First-principles data

orthorhombic LaScO<sub>3</sub>(100) on cubic SiGe(110) was studied in r2SCAN+rVV10 with HSE06 band edges, where its band offset VBM(LaScO<sub>3</sub>) − VBM(SiGe) equals -3.87 eV and its band offset CBM(LaScO<sub>3</sub>) − CBM(SiGe) equals 0.96 eV.

Within r2SCAN+rVV10 with HSE06 band edges, rhombohedral RbLaO<sub>2</sub>(0001) on rhombohedral MoS<sub>2</sub>(0001) is found to have a band offset VBM(RbLaO<sub>2</sub>) − VBM(MoS<sub>2</sub>) of 0.45 eV and a band offset CBM(RbLaO<sub>2</sub>) − CBM(MoS<sub>2</sub>) of 3.79 eV.

Within r2SCAN+rVV10 with HSE06 band edges, tetragonal GeO<sub>2</sub>(110) on cubic RbAu(110) is found to have a band offset VBM(GeO<sub>2</sub>) − VBM(RbAu) of -4.07 eV and a band offset CBM(GeO<sub>2</sub>) − CBM(RbAu) of -0.50 eV.

Within r2SCAN+rVV10 with HSE06 band edges, SiO<sub>2</sub>(001) (P4<sub>1</sub>2<sub>1</sub>2) on cubic C(100) is found to have a band offset VBM(SiO<sub>2</sub>) − VBM(C) of -2.91 eV and a band offset CBM(SiO<sub>2</sub>) − CBM(C) of -0.66 eV.

rhombohedral MoS<sub>2</sub>(0001) on monoclinic Lu<sub>2</sub>Si<sub>2</sub>O<sub>7</sub>(110) was studied in r2SCAN+rVV10 with HSE06 band edges, where its band offset VBM(MoS<sub>2</sub>) − VBM(Lu<sub>2</sub>Si<sub>2</sub>O<sub>7</sub>) equals 2.47 eV and its band offset CBM(MoS<sub>2</sub>) − CBM(Lu<sub>2</sub>Si<sub>2</sub>O<sub>7</sub>) equals -2.84 eV.

Within r2SCAN+rVV10 with HSE06 band edges, rhombohedral GeSb<sub>2</sub>Te<sub>4</sub>(0001) on cubic C(111) is found to have a band offset VBM(GeSb<sub>2</sub>Te<sub>4</sub>) − VBM(C) of 1.46 eV.

rhombohedral BaTiO<sub>3</sub>(11-20) on monoclinic ZrMo<sub>2</sub>O<sub>8</sub>(001) was studied in r2SCAN+rVV10 with HSE06 band edges, where its band offset VBM(BaTiO<sub>3</sub>) − VBM(ZrMo<sub>2</sub>O<sub>8</sub>) equals 1.33 eV and its band offset CBM(BaTiO<sub>3</sub>) − CBM(ZrMo<sub>2</sub>O<sub>8</sub>) equals 0.67 eV.

Within r2SCAN+rVV10 with HSE06 band edges, tetragonal LaOF(001) on tetragonal Cu<sub>2</sub>CdSnTe<sub>4</sub>(001) is found to have a band offset VBM(LaOF) − VBM(Cu<sub>2</sub>CdSnTe<sub>4</sub>) of -2.18 eV and a band offset CBM(LaOF) − CBM(Cu<sub>2</sub>CdSnTe<sub>4</sub>) of 3.70 eV.

Within r2SCAN+rVV10 with HSE06 band edges, cubic BP(110) on orthorhombic LaScO<sub>3</sub>(100) is found to have a band offset VBM(BP) − VBM(LaScO<sub>3</sub>) of 2.98 eV and a band offset CBM(BP) − CBM(LaScO<sub>3</sub>) of -0.91 eV.

cubic Mg<sub>2</sub>Sn(110) on orthorhombic LaLuO<sub>3</sub>(100) was studied in r2SCAN+rVV10 with HSE06 band edges, where its band offset VBM(Mg<sub>2</sub>Sn) − VBM(LaLuO<sub>3</sub>) equals 4.60 eV and its band offset CBM(Mg<sub>2</sub>Sn) − CBM(LaLuO<sub>3</sub>) equals -1.92 eV.

tetragonal Sr<sub>4</sub>P<sub>2</sub>O(001) on orthorhombic GeS(001) was studied in r2SCAN+rVV10 with HSE06 band edges, where its band offset VBM(Sr<sub>4</sub>P<sub>2</sub>O) − VBM(GeS) equals 0.17 eV and its band offset CBM(Sr<sub>4</sub>P<sub>2</sub>O) − CBM(GeS) equals 0.38 eV.

tetragonal LaCuOSe(102) on orthorhombic In<sub>4</sub>Se<sub>3</sub>(010) was studied in r2SCAN+rVV10 with HSE06 band edges, where its band offset VBM(LaCuOSe) − VBM(In<sub>4</sub>Se<sub>3</sub>) equals -0.31 eV and its band offset CBM(LaCuOSe) − CBM(In<sub>4</sub>Se<sub>3</sub>) equals 1.69 eV.

Within r2SCAN+rVV10 with HSE06 band edges, cubic Si(110) on tetragonal CuAlS<sub>2</sub>(110), lattice match 2 (remark: not checked against measurements) is found to have a band offset VBM(Si) − VBM(CuAlS<sub>2</sub>) of 1.38 eV and a band offset CBM(Si) − CBM(CuAlS<sub>2</sub>) of -0.64 eV.

tetragonal K<sub>2</sub>PdCl<sub>4</sub>(111) on tetragonal BiOBr(001) was studied in r2SCAN+rVV10 with HSE06 band edges, where its band offset VBM(K<sub>2</sub>PdCl<sub>4</sub>) − VBM(BiOBr) equals 0.68 eV.

tetragonal HgCdTe<sub>2</sub>(112) [zincblende (110)] on tetragonal CdZnTe<sub>2</sub>(112) [zincblende (110)], lattice match 4 was studied in r2SCAN+rVV10 with dielectric-dependent hybrid r2SCAN band edges (remark: not checked against measurements), where its band offset VBM(HgCdTe<sub>2</sub>) − VBM(CdZnTe<sub>2</sub>) equals 0.25 eV and its band offset CBM(HgCdTe<sub>2</sub>) − CBM(CdZnTe<sub>2</sub>) equals -1.06 eV.

trigonal SrMg<sub>2</sub>Sb<sub>2</sub>(10-11) on orthorhombic BeSiN<sub>2</sub>(100) was studied in r2SCAN+rVV10 with HSE06 band edges, where its band offset VBM(SrMg<sub>2</sub>Sb<sub>2</sub>) − VBM(BeSiN<sub>2</sub>) equals 2.57 eV and its band offset CBM(SrMg<sub>2</sub>Sb<sub>2</sub>) − CBM(BeSiN<sub>2</sub>) equals -2.64 eV.